Computed values

Within harmonic transition-state theory on r2SCAN+rVV10//rev-vdW-DF2, the reaction cyclo[CH2CH2CH2CHCH2CH2CHCH]* → cod* + H* on Cu(111) (cod: 1,5-cyclooctadiene) (remark: the same calculation in rev-vdW-DF2 missed its lab check on barriers) is found to have a log10 of the forward rate constant in s⁻¹ (200 °C) of 7.7, a log10 of the forward rate constant in s⁻¹ (300 °C) of 8.7, a log10 of the forward rate constant in s⁻¹ (400 °C) of 9.4 and a log10 of the backward rate constant in s⁻¹ (300 °C, per site at unit coverages) of 5.9. Within rev-vdW-DF2 on r2SCAN+rVV10 geometries, one Ne atom in porous organosilicate glass (SiCOH) with two methyl groups to three Si (modelled as Si27C18O45H54) (at one cell's bottleneck, centred 2.93 Å from the nearest atom of the undisturbed glass, closest contact Ne to H 2.93 Å) (remark: not checked against measurements; the glass is a bond-switching model; what the saddle joins is unconfirmed; a lower path may be missing) is found to have a barrier to permeation (highest point of the easiest path through the glass, relative to the free gas) of -0.04 eV and a barrier to diffusion (highest point of the easiest path through the glass, relative to the lowest site) of 0.04 eV. Hf(OMe)4 adsorbed on diamond(100)-(2×1), with one H on each dimer atom (coverage 0.99 per nm², intact) was studied in RPBE-D3//r2SCAN+rVV10 (remark: not checked against measurements; counts from the monomer, though the vapour can be largely dimers), where its adsorption energy (negative if bound) equals -0.56 eV. A surface O atom (bonded to H and 2 Hf, and to Mo of the adsorbate; donating an H bond to O; 1.3 Å below the adsorbate-free surface's top heavy atom) beside the adsorbed product of the step N-H* + MoO2Cl2 → N-MoO2Cl* + HCl on aminated m-HfO₂(001) with 3.8 bridging NH₂/nm² and 3.8 bridging OH/nm² (coverage 0.95 per nm²) was studied in HSE06 ΔSCF on r2SCAN+rVV10 geometries (remark: its lab check passed, but had no case like this; the surface is metastable, as it has a lower form; the product may have lower forms), where its core-level O 1s binding energy (from the vacuum level of the adsorbate-free surface, calibrated to one measured line) equals 536.13 eV and its core-level O 1s binding-energy shift (relative to the substrate's own line) equals 1.43 eV. Within RPBE//r2SCAN+rVV10, the etch step (*O)3Si(CH3) + HCl(g) → (*O)2SiCl(CH3) + *OH (HCl breaking the Si-O back bond) on amorphous SiO2 with 4.1 Si-CH3 per nm² (at the Si that starts bonded to O at 1.61, O at 1.64, O at 1.66 and C at 1.84 Å, whose 1.66 Å bond breaks, 1.45 nm² cell) (remark: not checked against measurements; one patch of a glass that a learned potential made; one site of one small amorphous model) is found to have an adsorption energy before reaction (negative if bound) of -0.04 eV and a reaction energy (from the separated reactants to the product, at the best site found) of -0.88 eV. Within a collision-limit estimate on ωB97M(2)//PBE0-D3(BJ), the gas-phase reaction [AlCl2(OH)]2 → 2 AlCl2(OH) (remark: not checked against measurements) is found to have a log10 of an upper bound on the high-pressure rate constant in s⁻¹ (200 °C) of -8.5, a log10 of an upper bound on the high-pressure rate constant in s⁻¹ (300 °C) of -3.5 and a log10 of an upper bound on the high-pressure rate constant in s⁻¹ (400 °C) of 0.0. Within optB88-vdW//rev-vdW-DF2, the reaction Ru(CH2CHCHCH2)(PhEt)* + O* → Ru(cyclo[C(CH2CH2)CHCHCHCHCH])(CH2CHCHCH2)* + OH* on Ru(10-15) (PhEt: ethylbenzene) (remark: this method puts whole depositions too far uphill; a bond is so stretched that an adsorbate may be little more than its pieces) is found to have a reaction energy (each species adsorbed separately) of -0.88 eV. Within r2SCAN on r2SCAN+rVV10 geometries, a C atom (bonded to N and 2 C; C-N 1.36 Å, C-C 1.40 to 1.41 Å) of intact adsorbed benzotriazole on clean α-Al₂O₃(0001) (coverage 0.73 per nm²) is found to have a Bader charge of C (ground state) of 0.44 e, a Bader charge of C (with the core hole, counting its charge) of -0.80 e and an adsorbate's gain of Bader electrons with the core hole (which overstates the charge transfer) of 0.09.